Computed values

[DFT-r2SCAN] HfO2, (010) surface slab, ca. 8 Å thick: ionization potential (IP) = 3.8 eV